{"compound": "Au3F8", "space_group": "#14", "system": "O-on-F substitution (OF) (site 1 of 4), 3.12% O doping", "method": "r2SCAN+D3(BJ)", "lattice constant a [Å]": 5.174, "lattice constant b [Å]": 10.60, "lattice constant c [Å]": 7.650, "mean distance from the doped site to its 2 nearest neighbours [Å]": 1.922, "change in volume per atom [%]": -0.877}
{"compound": "VMoAs4(010) surface", "space_group": "#8", "system": "8.2 Å thick film", "method": "HSE06", "density of states within about 0.2 eV of the Fermi level [states/eV per atom]": 0.193}
{"compound": "Ag3Te2", "space_group": "#3", "system": "Li-on-Ag substitution (LiAg) (10-fold site), on 1 of 18 sublattice sites", "method": "r2SCAN+rVV10", "density of states within about 0.4 eV of the Fermi level [states/eV per atom]": 0.470}
{"compound": "Ag2ZnSiS4", "space_group": "#7", "system": "Cl-on-S substitution (ClS) (site 2 of 4), on 1 of 16 sublattice sites", "method": "OFR2", "remark": "doubtful: it includes the strain energy of another functional's geometry", "substitution energy [eV]": 1.61}
{"compound": "BaAg7Zn5", "space_group": "#8", "system": "In-on-Ag substitution (InAg) (next to 6 Ag, 2 Ba and 4 Zn), on 1 of 14 sublattice sites", "method": "PBEsol", "lattice constant a [Å]": 10.70, "lattice constant b [Å]": 9.479, "lattice constant c [Å]": 5.168, "mean distance from the doped site to its 12 nearest neighbours [Å]": 2.974, "change in volume per atom [%]": 1.296}
{"compound": "GaAl4PAs4", "space_group": "#44", "method": "r2SCAN", "volume [Å³ per atom]": 22.4}
{"compound": "ZrPtNi4", "space_group": "#216", "method": "SevenNet-l3i5 (machine-learned potential)", "bulk modulus [GPa]": 208}
{"compound": "cadmium germanium nitride(110) surface", "space_group": "#122", "system": "8.6 Å thick film", "method": "PBEsol+D3(BJ)", "electron affinity [eV]": 4.66}
{"compound": "Ba2RuRhGe2", "space_group": "P-4m2", "system": "neutral Ge-on-Rh antisite, 24-atom cell", "method": "PBEsol", "mean outward shift of the defect site's first shell of neighbours [Å]": 0.103, "largest shift of a host atom [Å]": 0.107}
{"compound": "Li2CdSiO4", "space_group": "#31", "system": "Bi-on-Si substitution (BiSi), on 1 of 4 sublattice sites", "method": "PET-OMat-S+D3(BJ) (machine-learned potential)", "substitution energy [eV]": 7.56}
{"compound": "Ba2SrCa", "space_group": "P4/mmm", "system": "La substituting for Sr, 1 in 8", "method": "r2SCAN", "density of states within about 0.4 eV of the Fermi level [states/eV per atom]": 1.491}
{"compound": "TiBi4", "space_group": "C2/c", "system": "(001) surface, 9.0 Å film", "method": "r2SCAN", "work function [eV]": 4.16}
{"compound": "Cu2Sb2O2SSe", "space_group": "#99", "method": "SevenNet-l3i5+D3(BJ) (machine-learned potential)", "volume [Å³ per atom]": 15.5}
{"compound": "Ta5Ga2C3", "space_group": "R-3m", "system": "Cl substituting for C (site 2 of 2), 11.1% Cl", "method": "r2SCAN+SOC", "density of states within about 0.4 eV of the Fermi level [states/eV per atom]": 0.378}
{"compound": "Y4SnSiS2", "space_group": "#119", "method": "PET-OMAD-S (machine-learned potential)", "transverse speed of sound in a polycrystal [km/s]": 2.936, "elastic Debye temperature [K]": 338.6}
{"compound": "Ba4InO", "space_group": "#88", "method": "HSE06", "density of states within about 0.4 eV of the Fermi level [states/eV per atom]": 0.775}